## Mo1 Pd1 Pt1, film, in (110) orientation,, roughly 11 angstroms thick, using the ordered phase's crystallographic axes
HSEsol results
work function φ: 5.3 eV

## Ag2 Ca1 In1, film, in (10-10) orientation,, film thickness ~8 Å, plane indexed on the ordered lattice, Zn replacing the outermost Ag atoms
HISS results
work function φ: 3.4 eV

## Pd6AuZn2, (010) film, about 11 Å thick ({001} on the underlying tetragonal axes)
r2SCAN results
work function φ: 4.9 eV

## Au3 Hf2 (P4/nmm), (100) surface, slab thickness = 5.3 Å
PBEsol results
work function φ: 4.2 eV

## ruthenium dinitride (Pnnm), (001) surface, slab thickness = 6.7 Å
PBEsol results
work function φ: 4.1 eV

## Ag2 Ba1 Ca1 Zn2 (P-3m1), (11-20) surface, slab thickness = 4.7 Å
HSEsol+SOC results
work function φ: 3.2 eV

## La1 Mg1 Zn1 (P-62m), (10-10) surface, slab thickness = 12.7 Å
r²SCAN+SOC results
work function φ: 2.8 eV

## Co1 La1 Ni1 P2, film, in (100) orientation,, with a thickness of about 8 Å
PBEsol results
work function φ: 3.8 eV

## Ag1 Ga5 Mg4 (P4/mmm), (101) surface, slab thickness = 8.9 Å
LDA results
remark: doubtful: the cells may differ in a second way, such as a distortion that only some of them made, so their differences needn't come from the stated change
work function φ: 4.1 eV

## Ir5 Pd1 (P-3m1), (10-10) surface, slab thickness = 9.4 Å
BLYP results
work function φ: 4.8 eV

## hafnium(IV) telluride (R-3m), ultrathin sheet, 3-layer-thick film
HSE06+D3(BJ) results
work function φ: 4.8 eV

## CaPb (P4/mmm), (110) surface, 10.1 Å film
HSE06 results
remark: doubtful
work function φ: 2.9 eV

## PtPd6Au2 (C2/m), (100) surface, 8.3 Å film
r2SCAN results
work function φ: 5.0 eV

## Al1 Fe2 Si1 (P4/mmm), (110) surface, slab thickness = 7.9 Å
MGGAC results
work function φ: 4.7 eV

## Sc3C (R-3m), (11-20) surface, 6.5 Å film
r²SCAN+rVV10 results
work function φ: 3.1 eV

## Fe1 Ni1 Ti4 (P4/mmm), (101) surface, slab thickness = 11.3 Å
HSE06 results
work function φ: 3.3 eV

## Zr2ZnIn, (100) film, about 11 Å thick ({110} on the underlying tetragonal axes), with Sn for the outermost In
optPBE-vdW results
work function φ: 4.0 eV

## Ti6GaN, (11-20) film, about 12 Å thick (on the ordered crystal's own axes), with Hf for the outermost Ti
mBEEF results
work function φ: 3.6 eV

## Mn1 Ta3 (P4/mmm), (110) surface, slab thickness = 8.8 Å
HSE06 results
work function φ: 4.8 eV

## Mo6 Nb1 (R-3), (10-10) surface, slab thickness = 3.4 Å
HSE06 results
work function φ: 4.4 eV

## Ni1 P2 Si1 (P3m1), (11-20) surface, slab thickness = 6.9 Å
HSE03 results
work function φ: 5.5 eV

## Cu1 Nb5 Pt4 (P4/mmm), (110) surface, slab thickness = 3.9 Å
PBEsol results
work function φ: 4.3 eV

## Pd2Au2AgCu2 (C2/m), (001) surface, 5.9 Å film
optB88-vdW results
work function φ: 5.0 eV

## Cu3 In1 (P6<sub>3</sub>/mmc), (0001) surface, slab thickness = 10.7 Å
PBEsol results
work function φ: 4.7 eV

## Pd3 Ta1 (Pmmn), (001) surface, slab thickness = 14.5 Å
r²SCAN+SOC results
work function φ: 4.8 eV

## dhcp iron(I) hydride (P6<sub>3</sub>/mmc), (11-20) surface, slab thickness = 6.5 Å
r2SCAN results
work function φ: 3.8 eV

## Ga1 Mg1 (Cmcm), (110) surface, slab thickness = 11.0 Å
TM results
work function φ: 3.5 eV

## In1 Ta3, film, in (110) orientation,, thickness ~7 Å, Pb replacing the outermost In atoms
HSE06 results
work function φ: 4.6 eV

## NbRu3 (I4/mmm), (100) surface, 5.8 Å film
PBEsol results
work function φ: 4.7 eV

## Au1 Sn4, film, in (010) orientation,, thickness ~12 Å, In replacing the outermost Sn atoms
LDA results
remark: doubtful
work function φ: 4.2 eV

## Fe7 Ni3 (C2/m), (100) surface, slab thickness = 12.6 Å
HSE06 results
work function φ: 4.2 eV

## As1 Bi2 Se1 (R-3m), (10-10) surface, slab thickness = 10.6 Å
HISS results
work function φ: 4.2 eV